| formula | symmetry | method | volume per atom [Å3/atom] |
|---|---|---|---|
| Na8Li25F33 | P-3m1 | r2SCAN+rVV10 | 8.8 |